A sheet of TiZrBi2Br2 was studied in vdW-DF-cx, where its WF equals 4.4 eV.